DFT results

tetragonal Sr2Ir4Ga3Ge (strontium iridium gallium germanide) in P-4m2
functional: DFT (r2SCAN)
Fermi-level density of states: 0.45 per eV per atom

orthorhombic HfGe (hafnium germanide) in Cmcm
functional: DFT (r2SCAN)
Fermi-level density of states: 0.30 per eV per atom

La2MgBi5 in Cmmm
functional: r²SCAN+rVV10
Fermi-level density of states: 0.49 per eV per atom

monoclinic CuFe2O2(PO4)2 in P2_1/c
functional: r²SCAN+U
Fermi-level density of states: 0.17 per eV per atom